Simulation summary

Na2PS3 (C2/m), (110) surface, 16.7 Å film
functional: DFT (PBEsol)
surface energy: 0.18 J/m2

monoclinic silver carbonate, (001) face, 14.8 Å thin film
functional: SevenNet-l3i5+D3(BJ) (machine-learned potential)
surface energy: 0.58 J/m2

rock salt yttrium nitride (Fm-3m, cubic), (001) face, 22.1 Å thin film
functional: DFT (r2SCAN)
surface energy: 1.14 J/m2

KSbSe2 (P2/c, monoclinic), (001) face, 12.5 Å thin film
functional: DFT (PBEsol)
valence band maximum below the vacuum level: 4.97 eV

Ti5NiPd2Si8 (Pm)
functional: DFT (PBE)
Ti5Pd3Si8–Ti5Ni3Si8 mixing energy (Pm endmembers as reference): 12.59 meV atom⁻¹

Hg4SnGeSe8 (C2, monoclinic)
functional: HSE06@PBE
calculated widest gap in the density of states around E_F: 1.012 eV
calculated gap between the highest occupied and lowest unoccupied levels: 1.012 eV

IrPt2PdSi4 (Pm, monoclinic)
functional: DFT-LDA
near-Fermi-level density of states (DOS, window half-width ≈ 0.4 eV): 0.225 states/eV per atom

MgCuClBr3 (Cm, monoclinic)
functional: r2SCAN+rVV10
max. atomic spin moment m_s: 0.498 μB

KNaTe (Pnma, orthorhombic), (001) face, 9.4 Å thin film
functional: PET-OMat-S (machine-learned potential)
surface energy: 0.25 J/m2

TiGeSi (P2/c), (001) surface, 6.1 Å film
functional: DFT (PBE)
surface energy: 1.61 J/m2

CdSnAs2 (R-3m)
functional: DFT (PBEsol)
near-Fermi-level density of states (DOS, window half-width ≈ 0.2 eV): 0.540 states/eV per atom
avg. Fermi velocity v_F: 7.977 10⁵ m/s

CaMgC2N4 (C2/m)
functional: DFT (PBEsol)
minimum interatomic distance: 1.232 Å

ordered AlP0.5As0.5 (R3m, rhombohedral), (11-20) face, 9.9 Å thin film
functional: PBE+D3
calculated minimum direct band gap: 1.155 eV

Sb3Al3P2As4 (Cm)
functional: DFT (PBE)
remark: doubtful: the gap is so narrow that the bands may be inverted
effective mass of electrons: 0.20 m_0

KAlSiO4 (P31c, trigonal), In on the Si site, sublattice concentration 1/6
functional: DFT (r2SCAN)
remark: doubtful
ΔE_sub: 8.33 eV

In6P4SbAs (C222, orthorhombic)
functional: DFT (r2SCAN)
unit cell dimension a: 6.049 Å
cell parameter along the b axis: 18.13 Å
unit-cell edge length c: 6.048 Å

W2SSe3 (Pmn21), neutral S-on-W antisite (next to 6 Se), 24-atom cell
functional: r2SCAN+rVV10
calculated widest gap in the density of states around E_F: 0.349 eV

Ba2LaRuO6 (R-3, rhombohedral), Ca on the La site, sublattice concentration 1/4
functional: PET-OMat-S (machine-learned potential)
ΔE_sub: 1.76 eV

Ni3Al4 (C2/m, monoclinic), (001) face, 4.6 Å thin film
functional: DFT-LDA
remark: doubtful: it includes the strain energy of another functional's geometry
surface energy: 1.46 J/m2

ordered W0.875Mo0.125 (C2/m, monoclinic), Ta on the W site (site 3 of 4), sublattice concentration 1/21
functional: DFT (PBEsol)
ΔE_sub: -0.50 eV

Ru2FeSi (Fm-3m), (110) surface, 4.2 Å film
functional: PET-OMat-S (machine-learned potential)
surface energy: 2.21 J/m2

SnGe (F-43m)
functional: DFT (PBE)
formation energy per atom: 0.03 eV atom⁻¹

ScAl2GaO6 (R3, rhombohedral)
functional: SevenNet-0+D3(BJ) (machine-learned potential)
shear modulus (VRH average): 100.9 GPa
isotropic Young's modulus in the Voigt–Reuss–Hill (VRH) scheme: 260.7 GPa
C11: 371.3 GPa
C12: 165.7 GPa
C13: 124.5 GPa
C33: 318.9 GPa

wurtzite GaN (P63mc), (10-10) surface, 13.8 Å film
functional: DFT (r2SCAN)
valence band maximum below the vacuum level: 5.89 eV
observed: GaN (P63mc): ionisation energy 7.5 eV (p-type; sum of electron affinity and band gap)

TiNbO4 (Cmmm, orthorhombic), (100) face, 6.6 Å thin film
functional: optB86b-vdW+U
near-Fermi-level density of states (DOS, window half-width ≈ 0.2 eV): 0.354 states/eV per atom

NiAl4 (I4/m)
functional: DFT (PBE)
unit cell dimension a: 6.158 Å
unit-cell edge length c: 3.871 Å
mass density: 3.770 g/cc
average nearest-neighbor distance: 2.694 Å
minimum interatomic distance: 2.684 Å

Na3I2Br (P-6m2, hexagonal), (11-20) face, 8.6 Å thin film
functional: DFT (PBEsol)
average nearest-neighbor distance: 2.966 Å
film thickness measured between the outermost atomic centers: 6.912 Å
minimum interatomic distance: 2.822 Å

SnGeSe2 (P21/m), sheet, 2 layers
functional: HSE06@PBE
calculated minimum direct band gap: 1.504 eV

B2 RuAl (Pm-3m), (110) surface, 4.2 Å film
functional: DFT (PBE)
surface energy: 2.37 J/m2

Pb3SSeTe (P3m1), (11-20) surface, 10.9 Å film
functional: DFT (PBE)
calculated VBM–CBM gap: 0.62 eV

SiZrO4 (I-4m2), Ta substituting for Zr, under -3.6% of biaxial strain in the (001) plane (on the ordered crystal's own axes), 1 in 5
functional: vdW-DF-C09
calculated widest gap in the density of states around E_F: 2.890 eV
calculated gap between the highest occupied and lowest unoccupied levels: 0.000 eV
observed: undoped SiZrO4 (body-centred tetragonal, I41/amd): band gap 6.5 eV (approximate)

ScAuGe (F-43m, cubic)
functional: hybrid DFT (HSE06)
calculated minimum direct band gap: 1.063 eV